r2SCAN on HSE06 geometries gives the calcium-silicon pair (CaAl–SiAl) in α-aluminum oxide (charge +2, spin 1, about C1 symmetry, nucleus: Al with 6 O at 1.80 to 2.15 Å, 5.86 Å from the atom with the most spin) a quadrupole coupling eQVzz/h of ²⁷Al of -6.96 MHz and a net spin on the atom (in its Voronoi cell) of -0.005 electrons. HSE06 predicts that the boron-vacancy pair (BAl–VN) in wurtzite aluminum nitride (P63mc, hexagonal) (charge 0, spin 1/2, about Cs symmetry, nucleus: Al with 3 N at 1.90 to 1.92 Å, 3.34 Å from the atom with the most spin, mean of 2 alike) has a quadrupole coupling eQVzz/h of ²⁷Al of 5.82 MHz, a field-gradient asymmetry η of 0.75, a net spin on the atom (in its Voronoi cell) of 0.050 electrons, a net p spin on the atom (in its PAW sphere) of 0.003 electrons and a net d spin on the atom (in its PAW sphere) of 0.006 electrons. DD-PBE0 on HSE06 geometries gives the aluminum-germanium pair (AlZr–GeZr) in monoclinic zirconium dioxide (P21/c, monoclinic) (charge 0, spin 1/2, about C1 symmetry, nucleus: Al with 6 O at 1.88 to 2.01 Å, part of the defect, 1.93 Å from the atom with the most spin) (remark: a lower, rearranged state exists) a quadrupole coupling eQVzz/h of ²⁷Al of 3.80 MHz and a net spin on the atom (in its Voronoi cell) of -0.007 electrons. DD-PBE0 on HSE06 geometries predicts that the aluminum-zinc pair (AlGa–ZnGa) in β-gallium(III) oxide (charge 0, spin 1/2, on the Ga site with 4 O at a mean 1.84 Å and the Ga site with 6 O at a mean 2.00 Å, about C1 symmetry, nucleus: Al with 6 O at 1.87 to 1.99 Å, part of the defect, 1.96 Å from the atom with the most spin) has a quadrupole coupling eQVzz/h of ²⁷Al of 2.76 MHz and a net spin on the atom (in its Voronoi cell) of -0.006 electrons.